Within ωB97M-V/SMD//B3LYP-D4, the cleavage of the Ge–Sn bond by aqueous HF2⁻ in the GeH2(OH)-SnH3 cluster model of GeSn (3 extra explicit H2O, [etchant] = 1 M, direct route, no adduct) (remark: this method missed its lab check) is found to have an electronic energy of the reactant complex relative to the isolated reactants of -35.4 kJ/mol, an electronic energy of the first intermediate relative to the separated reactants (with the bond broken and a new group on the center) of 31.6 kJ/mol, an electronic energy of the second transition state relative to the separated reactants (Ge-F forms and H transfer) of 36.2 kJ/mol, an E_el(INT2, bond cleaved, new group on the center) − E_el(separated reactants) of 26.4 kJ/mol, a relative electronic energy of TS3 (H transfer, separated reactants set to zero) of 48.7 kJ/mol and an electronic energy of the exit-channel complex relative to the separated-reactant asymptote of -44.0 kJ/mol.
water attack on the SiN_x model cluster Si(OH)3-NH2 in the aqueous phase with rupture of the Si–N bond (1 further explicit water, in pure water, associative path) was studied in ωB97M-V/SMD//B3LYP-D4 (remark: this method missed its lab check), where its electronic energy of the reactant complex relative to the isolated reactants equals -35.3 kJ/mol, its electronic energy of TS1 (Si–O bond formation and 2 H transfers) relative to the separated reactants equals 14.3 kJ/mol, its electronic energy of the intermediate (IM, adduct) relative to the separated-reactant asymptote equals -68.2 kJ/mol, its electronic energy of the second transition state (Si–N bond breaking) with respect to the isolated reactants equals -45.9 kJ/mol and its electronic energy of the exit-channel complex relative to the separated-reactant asymptote equals -75.2 kJ/mol.